Simulation summary

Q: What does r2SCAN+rVV10 with HSE06 band edges give for an I4/mmm bismuth oxyselenide (112)/P6$_3$/mmc tungsten diselenide (0001) heterostructure?
A: The valence offset (film less substrate) is -0.174 eV and the conduction offset (film less substrate) is -0.641 eV.

Q: What does r2SCAN+rVV10 with HSE06 band edges give for F-43m TiCoSb(110) on Pm-3m BaSnO3(110)?
A: The valence offset (film less substrate) is 2.50 eV and the conduction offset (film less substrate) is 1.31 eV.

Q: What does r2SCAN+rVV10 with HSE06 band edges give for I4/mmm Ba2ZrO4(001) on I4122 CdAs2(110)?
A: The valence offset (film less substrate) is -1.42 eV and the conduction offset (film less substrate) is 2.28 eV.

Task: estimate the r2SCAN+rVV10 with HSE06 band edges result for Pca21 HfO2(210) on Pna21 ZnGeN2(010).
Answer: valence offset (film less substrate) -1.39 eV and conduction offset (film less substrate) 1.39 eV

Task: estimate the r2SCAN+rVV10 with HSE06 band edges result for a Pm$\bar{3}$m strontium zirconate (110)/Fd$\bar{3}$m magnesium aluminate (110) heterostructure.
Answer: valence offset (film less substrate) 0.506 eV and conduction offset (film less substrate) -1.92 eV

Q: What does r2SCAN+rVV10 with HSE06 band edges give for a F$\bar{4}$3m gallium antimonide (100)/Pnma molybdenum trioxide (100) heterostructure?
A: The valence offset (film less substrate) is 3.12 eV and the conduction offset (film less substrate) is 0.530 eV.

Task: estimate the r2SCAN+rVV10 with HSE06 band edges result for a Fm$\bar{3}$m barium telluride (100)/Fm$\bar{3}$m calcium oxide (100) heterostructure.
Answer: valence offset (film less substrate) 1.65 eV and conduction offset (film less substrate) -1.62 eV

Q: What does r2SCAN+rVV10 with HSE06 band edges give for P63/mmc WS2(0001) on Amm2 BaTiO3(100)?
A: The valence offset (film less substrate) is 1.67 eV and the conduction offset (film less substrate) is -0.345 eV.

Q: What does r2SCAN+rVV10 with HSE06 band edges give for P-3m1 La2O3(0001) on P41212 TeO2(110)?
A: The valence offset (film less substrate) is -0.419 eV and the conduction offset (film less substrate) is 0.730 eV.

Q: What does r2SCAN+rVV10 with HSE06 band edges give for a C2/m gallium oxide (100)/F$\bar{4}$3m zinc telluride (100) heterostructure?
A: The valence offset (film less substrate) is -3.43 eV and the conduction offset (film less substrate) is -1.29 eV.

Task: estimate the r2SCAN+rVV10 with HSE06 band edges result for Fm-3m KBr(100) on Fddd SrN6(001).
Answer: valence offset (film less substrate) 0.693 eV and conduction offset (film less substrate) 1.29 eV

Task: estimate the r2SCAN+rVV10 with HSE06 band edges result for P-31m BaSb2O6(11-20) on Cmce LaOS(201).
Answer: valence offset (film less substrate) -3.45 eV and conduction offset (film less substrate) -1.10 eV

Q: What does r2SCAN+rVV10 with HSE06 band edges give for a R$\bar{3}$ yttrium iodide (0001)/Pmn2$_1$ Cu$_2$CdSiS$_4$ (010) heterostructure?
A: The valence offset (film less substrate) is -0.792 eV and the conduction offset (film less substrate) is 0.231 eV.

Q: What does r2SCAN+rVV10 with HSE06 band edges give for a P4$_2$/mnm tin dioxide (100)/P6$_3$mc beryllium oxide (11$\bar{2}$0) heterostructure?
A: The valence offset (film less substrate) is -0.214 eV and the conduction offset (film less substrate) is -6.96 eV.

Q: What does r2SCAN+rVV10 with HSE06 band edges give for a P$\bar{4}$m2 Ga$_2$AsP (112) [zincblende (110)]/R3c BiAlO$_3$ (11$\bar{2}$0) heterostructure?
A: The valence offset (film less substrate) is 2.45 eV and the conduction offset (film less substrate) is 0.525 eV.

Q: What does r2SCAN+rVV10 with HSE06 band edges give for a Pca2$_1$ zirconia (110)/I4/mcm tribarium silicate (112) heterostructure, coincidence cell 2?
A: The valence offset (film less substrate) is -2.33 eV and the conduction offset (film less substrate) is -1.77 eV.

Q: What does r2SCAN+rVV10 with HSE06 band edges give for a P4/nmm tungsten trioxide (001)/Fm$\bar{3}$m sodium oxide (110) heterostructure?
A: The valence offset (film less substrate) is -1.89 eV and the conduction offset (film less substrate) is -3.82 eV.

Task: estimate the r2SCAN+rVV10 with HSE06 band edges result for a R3m molybdenum disulfide (0001)/I$\bar{4}$ InPS$_4$ (100) heterostructure.
Answer: valence offset (film less substrate) 1.77 eV and conduction offset (film less substrate) -0.282 eV

Task: estimate the r2SCAN+rVV10 with HSE06 band edges result for a R$\bar{3}$ ZnPdF$_6$ (01$\bar{1}$2)/Fm$\bar{3}$m lithium oxide (111) heterostructure.
Answer: valence offset (film less substrate) -2.15 eV and conduction offset (film less substrate) -4.92 eV

Q: What does r2SCAN+rVV10 with HSE06 band edges give for a F$\bar{4}$3m zinc telluride (100)/I4/mmm Sr$_3$Ti$_2$O$_7$ (001) heterostructure?
A: The valence offset (film less substrate) is 2.20 eV and the conduction offset (film less substrate) is 0.778 eV.

Task: estimate the r2SCAN+rVV10 with HSE06 band edges result for a Fm$\bar{3}$m potassium sulfide (110)/R$\bar{3}$c chromia (01$\bar{1}$2) heterostructure.
Answer: valence offset (film less substrate) 0.720 eV and conduction offset (film less substrate) -0.469 eV

Task: estimate the r2SCAN+rVV10 with HSE06 band edges result for a C2/m SrBi$_2$O$_4$ (100)/Pnma yttrium orthoaluminate (100) heterostructure, coincidence cell 2.
Answer: valence offset (film less substrate) 1.88 eV and conduction offset (film less substrate) -1.94 eV

Q: What does r2SCAN+rVV10 with HSE06 band edges give for a F$\bar{4}$3m niobium iron antimonide (110)/Ia$\bar{3}$ lanthanum oxide (110) heterostructure?
A: The valence offset (film less substrate) is 3.29 eV and the conduction offset (film less substrate) is -0.366 eV.

Q: What does r2SCAN+rVV10 with HSE06 band edges give for R-3m Ge4As2Te7(0001) on P3121 Te(10-10)?
A: The valence offset (film less substrate) is -0.0123 eV.

Q: What does r2SCAN+rVV10 with HSE06 band edges give for a Pnma molybdenum trioxide (100)/Fm$\bar{3}$m magnesium germanide (111) heterostructure?
A: The valence offset (film less substrate) is -2.87 eV and the conduction offset (film less substrate) is -0.0896 eV.

Task: estimate the r2SCAN+rVV10 with HSE06 band edges result for a R$\bar{3}$m thallium bismuth telluride (0001)/P6$_3$/mmc molybdenum diselenide (0001) heterostructure.
Answer: valence offset (film less substrate) 0.916 eV and conduction offset (film less substrate) -0.289 eV

Q: What does r2SCAN+rVV10 with HSE06 band edges give for a F$\bar{4}$3m ScPdSb (100)/P4/nmm bismuth oxychloride (001) heterostructure?
A: The valence offset (film less substrate) is 3.87 eV and the conduction offset (film less substrate) is 0.903 eV.

Task: estimate the r2SCAN+rVV10 with HSE06 band edges result for I41/a ZrGeO4(001) on P63mc AlN(10-10).
Answer: valence offset (film less substrate) -1.85 eV and conduction offset (film less substrate) -1.67 eV

Task: estimate the r2SCAN+rVV10 with HSE06 band edges result for a Pm$\bar{3}$m thallium chloride (100)/I4/mmm bismuth oxytelluride (112) heterostructure.
Answer: valence offset (film less substrate) -0.792 eV and conduction offset (film less substrate) 1.27 eV

Task: estimate the r2SCAN+rVV10 with HSE06 band edges result for a R$\bar{3}$m Ca$_2$Pt$_3$O$_8$ (0001)/Fm$\bar{3}$m rubidium telluride (111) heterostructure.
Answer: valence offset (film less substrate) -0.532 eV and conduction offset (film less substrate) -0.0911 eV

Q: What does r2SCAN+rVV10 with HSE06 band edges give for a Pnma germanium selenide (001)/I$\bar{4}$2d copper gallium diselenide (110) heterostructure?
A: The valence offset (film less substrate) is 0.156 eV and the conduction offset (film less substrate) is 0.124 eV.

Q: What does r2SCAN+rVV10 with HSE06 band edges give for a R$\bar{3}$ TiNb$_3$O$_6$ (10$\bar{1}$1)/F$\bar{4}$3m SiGe (110) heterostructure?
A: The valence offset (film less substrate) is -0.945 eV and the conduction offset (film less substrate) is -0.605 eV.